Compound	Symmetry	System	Functional	Result
GaK₂O₅Rb	#36	-	DFT (r2SCAN)	B0 43 GPa
MoRbS₂	#11	-	DFT (r2SCAN)	largest local moment 1.54 μB; magnetization 0.00 T; energy of the lowest non-ferromagnetic order relative to the ferromagnetic state -87 meV per magnetic atom
BaAl2Te4	P4/nbm	(210) surface	r2SCAN+rVV10	E_surf 0.44 J/m2
CsPt₂Sc₃Sn	#139	(001) face	DFT (r2SCAN)	E_surf 0.06 J/m2
BaCuN	C2/c	-	hybrid DFT (HSE06)	calculated bandgap 0.56 eV
Li₂N₄ZnZr₂	#6	-	hybrid DFT (HSE06)	calculated band gap in the presence of spin-orbit coupling 2.58 eV; decomposition energy (negative if stable) 34 meV per atom
Zr2O3Te	Pca21	-	hybrid DFT (HSE06)	calculated bandgap 1.32 eV
Bi₂CdSn	#122	(100) face	r2SCAN+rVV10	E_surf 0.49 J/m2